[HSE06 hybrid DFT] AuNaSe2 (100) surface (P21/c), t_film = 13.6 Å: surface energy per unit area = 0.25 J/m^2
[r2SCAN meta-GGA] In3AgAu2Ca3 (P-62m): a-axis length = 7.972 Å, unit cell dimension c = 3.875 Å, volumetric mass density = 7.524 g/cc, mean nearest-neighbour (NN) spacing = 2.968 Å, shortest interatomic distance = 2.867 Å
[r2SCAN meta-GGA] Ru2MoNb3, (010) surface slab, thickness ≈ 13 Å, indexed as {110} in the underlying cubic cell, Rh substituted for the outermost Ru: electronic DOS in a window of about ±0.2 eV centered on the Fermi energy = 0.614 states/eV per atom
[vdW-DF3-opt1] orthorhombic BiF3 (100) surface, t_film = 6.5 Å: ionization potential (IP) = 8.03 eV
[HSE06 hybrid DFT] CuPt3Ni2Co4 (Cm) (remark: doubtful: it includes the strain energy of another functional's geometry): heat of formation = -0.23 eV/atom
[r2SCAN meta-GGA] Pb2Th2IBr11 (P1): heat of formation = -1.72 eV/atom
[r2SCAN meta-GGA] R-Nb2O5 (010) surface, t_film = 3.8 Å: ionization potential (IP) = 7.03 eV [expt.: Nb2O5 (phase not stated): ionisation energy 7.79 eV]
[rev-vdW-DF2] Pt4Se6TeS (Cm): cell volume per atom = 20.9 Å3/atom
[r2SCAN meta-GGA] HgSn5Se6 (C2/m): a-axis length = 7.307 Å, cell parameter along the b axis = 12.65 Å, unit cell dimension c = 7.329 Å
[DFT-LDA] Y2Sb (100) surface (P4/nmm), t_film = 11.0 Å (remark: doubtful: it includes the strain energy of another functional's geometry): surface energy per unit area = 1.24 J/m^2
[DFT-LDA] FeMnSc2CGe2 (010) surface (Cm), t_film = 9.2 Å: electronic DOS in a window of about ±0.2 eV centered on the Fermi energy = 0.790 states/eV per atom, spin polarization near the Fermi level = -4.15 %, largest atomic spin magnetic moment = 2.249 Bohr magnetons
[HSE06 hybrid DFT] Pb2CdZnCu4Te8 (Amm2): electronic DOS in a window of about ±0.4 eV centered on the Fermi energy = 0.155 states/eV per atom
[HSE06 hybrid DFT] HgCd2Mg3Te6 (Cm), neutral antisite magnesium on the cadmium sublattice (Mg_Cd) (site 2 of 2), 36-atom supercell, elemental reference states: ΔEf = -0.89 eV
[HSE06 hybrid DFT] CsNO2 (P3121), radium incorporated on the cesium sublattice (Ra_Cs), site fraction 1/9: calculated maximum gap around the Fermi energy = 3.050 eV, calculated energy of the lowest unoccupied state relative to the highest occupied state = 0.120 eV, net spin magnetic moment per cell = 1 Bohr magnetons, largest atomic spin magnetic moment = 0.184 Bohr magnetons
[HSE06 hybrid DFT] Cu2Ir3 (10-11) surface (R-3m), t_film = 6.9 Å: work function Φ = 4.93 eV
[r2SCAN meta-GGA] GaRbCs2F6 (Fm-3m), oxygen incorporated on the fluorine sublattice (O_F), site fraction 1/18: calculated maximum gap around the Fermi energy = 4.999 eV, calculated energy of the lowest unoccupied state relative to the highest occupied state = 0.000 eV
[HSE06 hybrid DFT] Pd3Au2AgSn6 (C2/m), (100) surface, 19.8 Å film (remark: doubtful: it includes the strain energy of another functional's geometry): surface energy per unit area = 0.91 J/m^2
[r2SCAN meta-GGA] Mo2N3 (Cm), neutral interstitial nitrogen (N_i), 30-site supercell: net spin magnetic moment per cell = 0.958 Bohr magnetons, largest atomic spin magnetic moment = 0.359 Bohr magnetons
[PBEsol+D3(BJ)] Be8Se5O3 (Cm): heat of formation = -1.25 eV/atom
[HSE06 hybrid DFT] YCu6Ge2 (P4/mmm), Ga substituting for Ge, 1 in 8: electronic DOS in a window of about ±0.4 eV centered on the Fermi energy = 0.257 states/eV per atom
[HSE06 hybrid DFT] Au2Ag2SnBi (I4mm), neutral Au-on-Bi antisite, 30-atom cell: electronic DOS in a window of about ±0.4 eV centered on the Fermi energy = 0.306 states/eV per atom
[MS-B86bl] HfZrW4 (F-43m): cell volume per atom = 18.2 Å3/atom
[DFT (PBEsol)] RuMo8 (I4/mmm): heat of formation = 0.07 eV/atom
[HSE06 hybrid DFT] Ga4NP2Sb (11-20) surface (P3m1), t_film = 7.6 Å (remark: doubtful: it includes the strain energy of another functional's geometry): surface energy per unit area = 0.12 J/m^2
[DFT-LDA] Pb8SSe3Te4 (R-3m): calculated maximum gap around the Fermi energy = 0.437 eV, calculated energy of the lowest unoccupied state relative to the highest occupied state = 0.437 eV
[PET-MAD-S 1.6 (machine-learned potential)] V3TaTi4C4 (R3m), neutral carbon monovacancy (v_C) (next to 3 Ti and 3 V), 24-atom supercell, elemental reference states: ΔEf = 2.90 eV
[HSE06 hybrid DFT] ZnIrLa (11-20) surface (P-6m2), t_film = 8.6 Å (remark: doubtful: it includes the strain energy of another functional's geometry): surface energy per unit area = 0.95 J/m^2
[r2SCAN meta-GGA] GdPdAl, (10-10) film, about 12 Å thick: net magnetic moment μ = 2.49 Bohr magnetons per atom
[vdW-DF2] AgZn3InS5 (P1), Sb substituting for S (site 2 of 10), 1 in 20: net spin magnetic moment per cell = 1 Bohr magnetons, largest atomic spin magnetic moment = 0.230 Bohr magnetons
[optB88-vdW] IrLaAs2 (11-20) surface (R-3m), t_film = 8.1 Å (remark: doubtful: it includes the strain energy of another functional's geometry): surface energy per unit area = 1.22 J/m^2
[DFT (PBEsol)] SnZr6GeSi2 (Amm2): heat of formation = -0.84 eV/atom
[HSE06 hybrid DFT] HfSnSe3 (P21/m), nanosheet, 1-layer slab: calculated electronic band gap = 0.65 eV